## C-type Y₂O₃, O–Hf defect pair (Oᵢ–Hf_{Y}), C1-symmetric defect with net charge -1
RPBE at r2SCAN's lattice results
bond length r(O–Hf) in the defect centre: 2.072 Å